Simulation summary

Within hybrid DFT (HSE06), Zr_Hf-F_O in polar orthorhombic HfO2 (Pca21) (remark: shallow levels aren't counted) is found to have a max. stable charge state of 1 e. Within hybrid DFT (HSE06), O_i-O_C in 4H-SiC (P63mc) (remark: shallow levels aren't counted) is found to have a max. stable charge state of 2 e and a q_min (most negative stable charge) of 0 e.